Simulation summary

α-cristobalite SiO2(101) with 4.9 single silanols per nm², band of the antisymmetric Mo-Cl stretch of Cl bonded to Mo (one mode per cell) at the reacting site after the step O-MoCl4* + N2H4 → O-MoCl3(NHNH2)* + HCl (earlier: MoCl5 binds at O-H and loses Cl as HCl), 1.6 nm² cell / r2SCAN+rVV10 (remark: the product may have lower forms) / d_avg of the bonds involved in the stretching mode 2.264 Å / k∥ (Cartesian, interatomic, along the bond) 14.1 eV/Å² / fraction of the band's vibrational character from the assigned motion 74 %